At the PBE+D4 level, CdCl$_2$ [R$\bar{3}$m] shows a minimum optical phonon frequency ω$_{min}$ at the Γ point (imaginary modes negative) of 125.8 cm^-1. At the GGA-PBEsol level, TaWTi2 [F-43m] shows a minimum optical phonon frequency ω$_{min}$ at the Γ point (imaginary modes negative) of 114.9 cm^-1. At the PET-OMat-S (machine-learned potential) level, LaMo2B2 [I4/mmm] shows a minimum optical phonon frequency ω$_{min}$ at the Γ point (imaginary modes negative) of 109.1 cm^-1. Measurements on unstrained ZrO2 (tetragonal, P42/nmc) find a thermal conductivity of 3 W/(m K) (ceramic, yttria-stabilised (Y-TZP)) and a thermal conductivity of 2.5 W/(m K) (ceramic, 293 K, Y2O3-stabilised (Y-TZP)). At the GGA-PBEsol level, ZrO2 [P42/nmc] (+1% uniaxial strain along [110]) shows a minimum optical phonon frequency ω$_{min}$ at the Γ point (imaginary modes negative) of 106.3 cm^-1, a mean phonon thermal conductivity κ$_{ph}$ at a temperature of 300 K of 5.052 W/m-K, a lattice thermal conductivity perpendicular to the c axis at 300 K of 5.605 W/m-K, a c-axis phonon thermal conductivity κ$_{ph}$ at T = 300 K of 3.946 W/m-K and an average κ$_L$ at 300 K (isotopically pure) of 5.068 W/m-K.